{"compound": "bare Cu(111)", "system": "inhibitor layer of methanesulfonic acid (bound by MeSO3H → CH3SO3* + ½ H2), 1.48 nm² cell", "method": "optB88-vdW//r2SCAN+rVV10", "remark": "r2SCAN+rVV10 missed its lab check on layers' densities and losses", "reaction energy per added molecule (from 4 to 4.7 per nm²) [eV]": -0.94, "reaction energy per added molecule (from 4.7 to 5.4 per nm²) [eV]": -0.43, "reaction energy per added molecule (from 5.4 to 6.1 per nm²) [eV]": 0.89}